Calculated properties

crystal & symmetry & method & result \\
\hline
Sn4Ag4Pr3 & Immm & DFT (r2SCAN) & mean Bader charge (Pr) 1.48 e; mean Bader charge (Ag) -0.47 e; mean Bader charge (Sn) -0.65 e \\
ZnAg3 & C2/m & DFT (r2SCAN) & mean Bader charge (Ag) -0.09 e; mean Bader charge (Zn) 0.28 e \\
CoFeScSi2 & I-4m2 & DFT (r2SCAN) & mean Bader charge (Sc) 1.65 e; mean Bader charge (Fe) -0.64 e; mean Bader charge (Co) -0.79 e; mean Bader charge (Si) -0.11 e \\
InCo2Y2 & C2/c & DFT (r2SCAN) & mean Bader charge (Y) 1.53 e; mean Bader charge (Co) -1.12 e; mean Bader charge (In) -0.82 e \\
C3H2N6O2 & P2_12_12_1 & r2SCAN+rVV10 & mean Bader charge (C) 0.97 e; mean Bader charge (H) 0.19 e; mean Bader charge (O) -0.46 e; mean Bader charge (N) -0.40 e \\
AlCd3Sc4 & P4/mmm & DFT (r2SCAN) & mean Bader charge (Sc) 1.41 e; mean Bader charge (Cd) -1.40 e; mean Bader charge (Al) -1.42 e \\
Cd2CuK3F9 & C2/m & r2SCAN+U & mean Bader charge (K) 0.90 e; mean Bader charge (Cu) 1.46 e; mean Bader charge (Cd) 1.49 e; mean Bader charge (F) -0.79 e \\
Rh4ZrSc5 & P4/mmm & DFT (r2SCAN) & mean Bader charge (Sc) 1.49 e; mean Bader charge (Zr) -0.67 e; mean Bader charge (Rh) -1.69 e \\
AuBaS6 & P-1 & r2SCAN+rVV10 & mean Bader charge (Ba) 1.50 e; mean Bader charge (Au) 0.34 e; mean Bader charge (S) -0.31 e \\
CoYC & P4/mmm & DFT (r2SCAN) & mean Bader charge (Y) 1.82 e; mean Bader charge (Co) -0.16 e; mean Bader charge (C) -1.66 e \\
Ti3Si2 & P4/mbm & DFT (r2SCAN) & mean Bader charge (Ti) 1.10 e; mean Bader charge (Si) -1.65 e \\
GaV5Si2 & I4/mcm & DFT (r2SCAN) & mean Bader charge (V) 0.73 e; mean Bader charge (Ga) -0.90 e; mean Bader charge (Si) -1.37 e \\
GaHg2LiCl4 & Fddd & r2SCAN+rVV10 & mean Bader charge (Li) 0.91 e; mean Bader charge (Hg) 0.02 e; mean Bader charge (Ga) 1.64 e; mean Bader charge (Cl) -0.65 e \\
RuLa3Ge2 & Pnma & DFT (r2SCAN) & mean Bader charge (La) 1.29 e; mean Bader charge (Ru) -1.08 e; mean Bader charge (Ge) -1.40 e \\
Sn4In3MgSr2 & P-4m2 & DFT (r2SCAN) & mean Bader charge (Sr) 1.44 e; mean Bader charge (Mg) 1.38 e; mean Bader charge (In) -0.12 e; mean Bader charge (Sn) -0.97 e \\
C6H7ClO4S & P2_12_12_1 & r2SCAN+rVV10 & mean Bader charge (C) 0.15 e; mean Bader charge (H) 0.08 e; mean Bader charge (O) -1.29 e; mean Bader charge (S) 3.93 e; mean Bader charge (Cl) -0.25 e \\